* low-cristobalite SiO2 (101) facet terminated by single silanols at 4.9/nm², O atom (in C6H19BHfN3O2; bonded to B and Hf; accepting an H bond from O) of the adsorbed product of the step B-O-H* + Hf(NMe2)4 → B-O-Hf(NMe2)3* + HNMe2 (earlier: BCl3 binds at O-H and loses Cl as HCl, then H2O replaces the grafted group's Cl with OH, releasing HCl (twice)), coverage 0.61 per nm²: r²SCAN on r²SCAN+rVV10 geometries (remark: the product may have lower forms) Bader effective charge of oxygen in the ground state -1.51 e, final-state partial charge on O from Bader analysis, including the charge of the core hole -0.87 e, gain in QTAIM electron population of the adsorbate due to the core hole (exaggerates the charge transfer) 0.14